Simulation summary

zirconium germanide Zr5Ge3 (I4/mcm, no. 140); r2SCAN; formation energy per atom: -0.81 eV atom⁻¹
lanthanum zinc phosphide La4Zn5P (P-3m1, no. 164); r2SCAN (remark: the magnetic order is undecided); magnetic moment: 0.18 μ_B/atom
CoAl2Se4 (P-421m); r2SCAN+rVV10; V/N: 23.3 Å³/atom
Al4As2Se3 (Cc); r2SCAN+rVV10; formation energy per atom: -0.82 eV atom⁻¹
Sc2Mn5 (C2); r2SCAN; V/N: 16.8 Å³/atom
K15Zr8ClO24 (P1, no. 1); HSE06; calculated band-gap energy: 4.06 eV
A15 Ta3Ge, nonmagnetic calculation; r2SCAN; formation energy per atom: -0.20 eV atom⁻¹
AgMo2O2(PO4)(P2O7) (P2_1/c, no. 14); r2SCAN+U; bulk modulus: 63 GPa
rhodium tantalum molybdenum oxide RhTaMoO7 (P6_3mc, no. 186); r2SCAN+rVV10; magnetic moment: 0.00 μ_B/atom
barium molybdenum nitride Ba3MoN3 (P6_3/m, no. 176); r2SCAN; magnetic moment: 0.00 μ_B/atom
chromium niobium oxide CrNb12O8 (P4/mmm, no. 123); r2SCAN (remark: the magnetic order is undecided); magnetic moment: 0.02 μ_B/atom
NaRuO(PO4) (C2/c); r2SCAN; V/N: 11.2 Å³/atom